First-principles data

We ran r2SCAN shifted to the HSE06 gap on Rb(H2SeO3)(HSeO3) (P212121, no. 19) and found that its refractive index at 589 nm (along a) is 1.76, its refractive index at 589 nm (along b) is 1.69 and its refractive index at 589 nm (along c) is 1.70.

We ran r2SCAN shifted to the HSE06 gap on PmDyO2Se (P21/m, no. 11) and found that its refractive index at 589 nm (perpendicular to the bc plane) is 2.24, its refractive index at 589 nm (along b) is 2.29 and its refractive index at 589 nm (along c) is 2.39.

When BiPO4 (Pmn21) is calculated with r2SCAN shifted to the HSE06 gap + spin-orbit coupling, the refractive index at 589 nm (along a) is 2.09, the refractive index at 589 nm (along b) is 2.08 and the refractive index at 589 nm (along c) is 2.09.

When AsO2 (P-1, no. 2) is calculated with r2SCAN+rVV10 shifted to the HSE06 gap, the refractive index at 589 nm (at 36° from b) is 1.88, the refractive index at 589 nm (at 33° from a) is 1.91 and the refractive index at 589 nm (at 21° from c) is 2.05.

When C12H13N5O2 (P-1) is calculated with r2SCAN+rVV10 shifted to the HSE06 gap, the refractive index at 589 nm (at 38° from c) is 1.51, the refractive index at 589 nm (at 43° from b) is 2.18 and the refractive index at 589 nm (at 48° from b) is 2.24.

When Ca3Bi2Te6 (R-3m) is calculated with r2SCAN shifted to the HSE06 gap + spin-orbit coupling, the refractive index at 589 nm (across c) is 4.00 and the refractive index at 589 nm (along c) is 4.25.

We ran r2SCAN shifted to the HSE06 gap on ordered RuAs1.5P0.5 (Pm, no. 6) and found that its refractive index at 589 nm (along b) is 4.66, its refractive index at 589 nm (at 35° from c) is 5.09 and its refractive index at 589 nm (at 34° from a) is 5.12.

When C14H22CoN4O12 (P-1, no. 2) is calculated with r2SCAN+rVV10 shifted to the HSE06 gap, the refractive index at 589 nm (at 18° from a) is 1.48, the refractive index at 589 nm (at 53° from c) is 1.70 and the refractive index at 589 nm (at 38° from b) is 1.79.

When Ag2Rh2TiS6 (C2/m, no. 12) is calculated with r2SCAN shifted to the HSE06 gap, the refractive index at 589 nm (at 40° from c) is 3.78, the refractive index at 589 nm (along b) is 4.51 and the refractive index at 589 nm (at 13° from a) is 4.88.

We ran r2SCAN+rVV10 shifted to the HSE06 gap on C44H26 (P-1) and found that its refractive index at 589 nm (at 28° from a) is 1.69, its refractive index at 589 nm (at 28° from b) is 2.32 and its refractive index at 589 nm (at 50° from c) is 3.08.

When CsSmCdTe3 (Cmcm, no. 63) is calculated with r2SCAN+rVV10 shifted to the HSE06 gap, the refractive index at 589 nm (along a) is 2.97, the refractive index at 589 nm (along b) is 2.67 and the refractive index at 589 nm (along c) is 2.90.

We ran r2SCAN shifted to the HSE06 gap on KNd(NH2)4 (C2/c, no. 15) and found that its refractive index at 589 nm (at 49° from a) is 1.66, its refractive index at 589 nm (at 18° from c) is 1.70 and its refractive index at 589 nm (along b) is 1.71.

When CsAtCl6 (R-3m, no. 166) is calculated with r2SCAN shifted to the HSE06 gap + spin-orbit coupling, the refractive index at 589 nm (across c) is 2.72 and the refractive index at 589 nm (along c) is 2.88.

When FeGeF4 (C2/c) is calculated with r2SCAN+U+rVV10 shifted to the HSE06 gap, the refractive index at 589 nm (nearly perpendicular to the bc plane) is 1.72, the refractive index at 589 nm (along b) is 1.74 and the refractive index at 589 nm (at 10° from c) is 1.86.

We ran r2SCAN shifted to the HSE06 gap + spin-orbit coupling on RbPbPS4 (P212121, no. 19) and found that its refractive index at 589 nm (along a) is 2.56, its refractive index at 589 nm (along b) is 2.49 and its refractive index at 589 nm (along c) is 2.41.

We ran r2SCAN shifted to the HSE06 gap on soddyite (U2SiO8·2H2O) and found that its refractive index at 589 nm (along a) is 1.87, its refractive index at 589 nm (along b) is 1.80 and its refractive index at 589 nm (along c) is 1.71.

When Ba2MgBi2 (Ibam, no. 72) is calculated with r2SCAN+rVV10 shifted to the HSE06 gap, the refractive index at 589 nm (along a) is 4.09, the refractive index at 589 nm (along b) is 4.19 and the refractive index at 589 nm (along c) is 3.82.

When ZrSnTe4 (Cmc21, no. 36) is calculated with r2SCAN+rVV10 shifted to the HSE06 gap, the refractive index at 589 nm (along a) is 4.16, the refractive index at 589 nm (along b) is 3.84 and the refractive index at 589 nm (along c) is 4.70.

When Sr5As2OSe (Cmc21, no. 36) is calculated with r2SCAN+rVV10 shifted to the HSE06 gap, the refractive index at 589 nm (along a) is 2.76, the refractive index at 589 nm (along b) is 2.88 and the refractive index at 589 nm (along c) is 3.01.

We ran r2SCAN shifted to the HSE06 gap + spin-orbit coupling on TlInAl2Cl8 (R-3, no. 148) and found that its refractive index at 589 nm (across c) is 1.84 and its refractive index at 589 nm (along c) is 1.85.

When Mg14CoFeO16 (P4/mmm, no. 123) is calculated with r2SCAN+U shifted to the HSE06 gap, the refractive index at 589 nm (across c) is 1.76 and the refractive index at 589 nm (along c) is 1.78.

When CH2ClHgN5 (P21/c, no. 14) is calculated with r2SCAN+rVV10 shifted to the HSE06 gap, the refractive index at 589 nm (along b) is 1.81, the refractive index at 589 nm (at 4° from c) is 1.99 and the refractive index at 589 nm (nearly perpendicular to the bc plane) is 2.04.

We ran r2SCAN+rVV10 shifted to the HSE06 gap on SiH4Te (Amm2, no. 38) and found that its refractive index at 589 nm (along a) is 2.30, its refractive index at 589 nm (along b) is 1.79 and its refractive index at 589 nm (along c) is 1.93.

We ran r2SCAN shifted to the HSE06 gap on Tl2HgSiF6 (C2/m, no. 12) and found that its refractive index at 589 nm (perpendicular to the ab plane) is 1.85, its refractive index at 589 nm (along b) is 1.98 and its refractive index at 589 nm (along a) is 2.04.

When KAl2Br8 (P-1, no. 2) is calculated with r2SCAN+rVV10 shifted to the HSE06 gap, the refractive index at 589 nm (at 30° from a) is 1.70, the refractive index at 589 nm (at 16° from c) is 1.77 and the refractive index at 589 nm (at 54° from b) is 1.95.

When PaI4Cl (I4/m) is calculated with r2SCAN+rVV10 shifted to the HSE06 gap, the refractive index at 589 nm (across c) is 2.58 and the refractive index at 589 nm (along c) is 2.11.

When C6H17Cl3GeO2P2 (P-1, no. 2) is calculated with r2SCAN+rVV10 shifted to the HSE06 gap, the refractive index at 589 nm (at 29° from b) is 1.71, the refractive index at 589 nm (at 40° from c) is 1.72 and the refractive index at 589 nm (at 31° from a) is 1.78.

When hydrazine borane (BN2H7) is calculated with r2SCAN+rVV10 shifted to the HSE06 gap, the refractive index at 589 nm (along a) is 1.61, the refractive index at 589 nm (along b) is 1.62 and the refractive index at 589 nm (along c) is 1.57.

When Rb2ZnBr4 (P21/c, no. 14) is calculated with r2SCAN+rVV10 shifted to the HSE06 gap, the refractive index at 589 nm (along a) is 1.75, the refractive index at 589 nm (perpendicular to the ab plane) is 1.75 and the refractive index at 589 nm (along b) is 1.76.

We ran r2SCAN+rVV10 shifted to the HSE06 gap on MgSnI4 (C2/m, no. 12) and found that its refractive index at 589 nm (at 17° from a) is 2.45, its refractive index at 589 nm (along b) is 2.57 and its refractive index at 589 nm (at 11° from c) is 2.64.

We ran r2SCAN+rVV10 shifted to the HSE06 gap on CsBeI3 (C2/m, no. 12) and found that its refractive index at 589 nm (at 43° from a) is 1.93, its refractive index at 589 nm (at 46° from c) is 1.96 and its refractive index at 589 nm (along b) is 1.97.

When Ac2SeS2 (P-3m1) is calculated with r2SCAN+rVV10 shifted to the HSE06 gap, the refractive index at 589 nm (across c) is 2.52 and the refractive index at 589 nm (along c) is 2.49.